RuTeSe in P213 / r2SCAN / magnetic moment 0.00 μB per atom
Cu2CdGeSe3S in Cm, monoclinic / r2SCAN / magnetic moment 0.00 μB per atom
Ni2BiS in P4/nmm, tetragonal / r²SCAN, for the best-conducting or the mean polarisation (remark: above a zero of ε1 at 6.09 eV that is too damped to count) / lowest plasmon energy (best-conducting or mean polarization) 9.86 eV
Cu2CdSnSeS3 in Cm, monoclinic, temperature: 300 / Boltzmann equation in PBEsol / average fractional linewidth Γ/ω at T = 300 K from the phonon BTE with PBEsol force constants 2.75 % / interband tunnelling share of κ_lat at 300 K (Boltzmann equation, PBEsol functional) 1.71 %
Dy4SnTe3 in I4/mmm / r²SCAN+rVV10 (remark: 4f levels left out) / calculated energy band gap 0.00 eV
Zn3WN4 in Pmn21 / HSE06 / κ_ph at 300 K along the most thermally conductive direction, from the BTE at the HSE06 level 40.95 W/(m·K) / proportion of κ_lat remaining with grain-boundary scattering in 50 nm grains at 300 K (HSE06 hybrid functional) 27.2 %
Ba2TaNb4O9 in P4/mmm / r2SCAN / second-largest principal plasma energy ħω_p as a fraction of the largest 1 / planar-surface α_s 62 % / visible light transmission (VLT) at 10 nm film thickness 51 % / LSPR quality factor −ε′/ε″ (λ = 633 nm) 0.00 / R at 633 nm 31 % / polarization contrast in reflectance at 633 nm 9 points
high-temperature Ru2Ge3 / r2SCAN / magnetic moment 0.00 μB per atom
ScTe2 in Immm / Boltzmann equation in r²SCAN+rVV10 / wave-like tunneling fraction of the lattice thermal conductivity at 300 K from the Boltzmann transport equation with r2SCAN 4.62 % / mean fractional phonon linewidth ⟨Γ/ω⟩ at T = 300 K from vdW-corrected r²SCAN 3.0 %
BiCdO3 in R3, rhombohedral / r2SCAN / direction-averaged CLTE at 300 K (full QHA with r2SCAN) 8.6 ×10⁻⁶ K⁻¹ / absolute ratio of negative- to positive-Grüneisen mode contributions to thermal expansion at 300 K, calculated with r²SCAN 3 %
TaSb3O7 in P-1, (100) surface / r²SCAN+rVV10 / surface energy per unit area 0.51 J m⁻²
Ge2TeSe in R-3m, (10-17) surface / r2SCAN (remark: perhaps lowered by a distortion) / surface energy per unit area 0.18 J m⁻²
Mg6Pd in Cmcm, (110) surface / r2SCAN / surface energy per unit area 0.84 J m⁻²
NaPdPS4 in I4/mcm, tetragonal / HSE06 / calculated E_g (direct) 2.54 eV
AcSeBr in P21/c / r²SCAN+rVV10 / magnetic moment 0.00 μB per atom
In2AlN3 in Cmc21, orthorhombic / r²SCAN+rVV10 / LTC in the direction of easiest heat flow at 300 K from the phonon Boltzmann equation at the r2SCAN level 53.54 W/(m·K)
MgSn2O5 in Cmcm, orthorhombic / r²SCAN, harmonic / lowest optical phonon frequency ω_opt(Γ) in r2SCAN (< 0 if imaginary) 88 cm^-1 / r2SCAN frequency of the highest-lying Γ phonon before the LO-TO correction 754 cm^-1 / lowest r2SCAN vibrational frequency among modes that double the unit cell (negative for an imaginary mode) 57 cm^-1 / max. imag. phonon freq. (r2SCAN, listed as negative, 0 if none) 0 cm^-1 / max. phonon freq. (r2SCAN) 767 cm^-1 / avg. phonon freq. (DFT, r2SCAN) 376 cm^-1
MoP in Pnma, orthorhombic / r2SCAN / electrical resistivity of a square nanowire 8 nm wide at 300 K (r2SCAN, with any SOC correction) 44.1 uOhm cm / electron mean free time in the Drude model at 300 K 9.6 fs / phonon-limited resistivity at 77 K from the Ziman formula (r2SCAN, including any spin-orbit correction) 4.69 uOhm cm / intraband plasma energy at the r2SCAN level 3.46 eV / d ln ρ_e-ph/dT at T = 300 K (r2SCAN, SOC-corrected where applicable) 0.389 % per K / resistivity anisotropy ρ_max/ρ_min (r2SCAN, with any spin-orbit correction) 2.21
LiCu2Se2 in P-4m2, tetragonal / r2SCAN / magnetic moment 0.00 μB per atom
zircon-type HfSiO4 / r2SCAN / LTC in the direction of easiest heat flow at 300 K from the phonon Boltzmann equation at the r2SCAN level 22.25 W/(m·K)
SrPo in Fm-3m / HSE06 / calculated energy band gap 2.26 eV
Bi4Sb3S in Pm, monoclinic / r²SCAN+rVV10 / ΔH_f -0.01 eV atom⁻¹
Ca4LaTe5 in I4/mmm, tetragonal / r2SCAN / calculated energy band gap 0.00 eV
Mg3Ag3Zn8 in Pm-3m, cubic, no spin / r2SCAN / K_0 58 GPa
Ag2InBS4 in I-4, tetragonal / r2SCAN / LTC in the direction of easiest heat flow at 300 K from the phonon Boltzmann equation at the r2SCAN level 0.72 W/(m·K)
Zr5CSb3 in P63/mcm, hexagonal / PBEsol / ρ_ph(300 K) along the most conductive axis 73.69 uOhm cm / electrical resistivity anisotropy ratio (max/min) 2.50 / Ziman resistivity ρ_e-ph at T = 77 K 17.66 uOhm cm / phonon-limited temperature coefficient of resistivity α (300 K) 0.381 % per K / electron mean free time in the Drude model at 300 K 7.2 fs / unscreened plasma energy ħω_p calculated with the PBEsol functional 2.35 eV
Ba3Cr2S6 in R-3c, rhombohedral, temperature: 300, mass of: S, mass: 79.0 / Boltzmann equation in r²SCAN, with S's mass set to 79 / mean fractional linewidth ⟨Γ/ω⟩ at T = 300 K from the phonon BTE (r2SCAN, one element assigned a different mass) 1.88 % / coherence fraction κ_C/(κ_P + κ_C) at 300 K from r2SCAN BTE calculations with one element's mass modified 12.64 % / 4-phonon to total scattering rate ratio τ_4ph⁻¹/τ_tot⁻¹ for heat-carrying modes with one element's mass rescaled (phonon BTE, r2SCAN, 300 K) 4.6 % / mean free path above which phonons carry half of the heat at 300 K (Boltzmann transport equation, r²SCAN, altered mass for one element) 23.3 nm
Al2CS in R-3m, rhombohedral, temperature: 300 / r²SCAN+rVV10 / lattice thermal conductivity along the c axis at 300 K (BTE, r2SCAN) 4.53 W/(m·K)
SmCuSb2 in P4/nmm, tetragonal / r²SCAN, with independent particles / film extinction coefficient at 365 nm 3.02 / index of refraction of the film at 365 nm 2.66
AgAl3As2Te2 in P-4m2, tetragonal / r2SCAN / a-axis lattice thermal conductivity at 300 K (r2SCAN, phonon BTE) 3.56 W/(m·K) / phonon thermal conductivity along b at 300 K from r²SCAN Boltzmann transport calculations 3.56 W/(m·K) / lattice thermal conductivity along the c axis at 300 K (BTE, r2SCAN) 1.19 W/(m·K) / phonon mean free path at 50% cumulative lattice thermal conductivity at 300 K (BTE, r2SCAN) 14.7 nm / average LTC at 300 K excluding isotope scattering, from r2SCAN Boltzmann transport calculations 2.79 W/(m·K) / r2SCAN BTE 4ph share of heat-carrying phonon scattering at T = 300 K 22.7 %
HoMn6Sn6 in P6/mmm, hexagonal / r²SCAN, with independent particles / film extinction coefficient at 248 nm 2.64 / index of refraction of the film at 248 nm 1.86
Ta2Al4C5 in R-3m, rhombohedral / r²SCAN+rVV10 / magnetic moment 0.00 μB per atom